First-principles data

| compound | space group | case | method | height h above the ideal (unrelaxed) step edge [Å] | signed horizontal distance from the ideal, unrelaxed step edge (downhill positive) [Å] | shortest Sn-Cu interatomic distance [Å] |
|---|---|---|---|---|---|---|
| Cu | Fm-3m | solute Sn on the (100) surface, unreconstructed, with the step along [011], on the vicinal (9 -1 1) surface with terraces 11.4 Å wide, one Sn per 7.6 Å of step, with Sn in place of a top-layer Cu atom at the step's foot | DFT-PBEsol | -1.15 | 1.65 | 2.49 |